{"compound": "Ag3In4", "space_group": "Amm2", "system": "Cd substituting for In (11-fold site), 25% Cd", "method": "PBEsol", "mean dopant-site bond length (CN = 11) [Å]": 3.060, "change in average atomic volume [%]": -2.541}